Calculated properties

compound  symmetry  system  method  result
W₃Ta₄Ti₄(110)  C2/m  d_slab = 8.9 Å  DFT (PBEsol)  density of states within about 0.2 eV of the Fermi level 1.287 states/eV per atom
Pd3Cu13  Amm2  neutral Pd vacancy (next to 11 Cu and 1 Pd), 32-atom cell  r²SCAN+rVV10  density of states within about 0.4 eV of the Fermi level 0.299 states/eV per atom